Calculations on the removal of one surface atom as H2O(g) on hydroxylated wurtzite ZnO(0001) with 5.6 nm⁻² bridging OH, dosed to an adsorbed HCl coverage of 7.4 nm⁻² (periodic surface cell, 1.08 nm² in area) with HSE06//r²SCAN+rVV10 (remark: not checked against measurements; a rebuilt layer, which a real surface needn't reach; an upper bound; the polar slab has an unscreened field) yield an energy required for removal at the least strongly held site found, any ligands being taken from the surface of 0.92 eV.
With ωB97M-V/SMD//B3LYP-D4, we obtain for the second intermediate in the aqueous cleavage of the Zr-O bond of Zr(OH)3-OSi(OH)3 (a cluster model of a silicate of Zr) by H3PO4 (3 further explicit waters, etchant at 1 mol/L, a path on which the metal first binds the new group; at this point: with the bond whole and a new group other than water on the metal) a Wiberg bond order (WBO) of the zirconium–oxygen bond to the leaving group of 0.30, an IAO charge on the central Zr atom of 1.74 e and an IAO-derived partial atomic charge on the O being displaced of -0.88 e.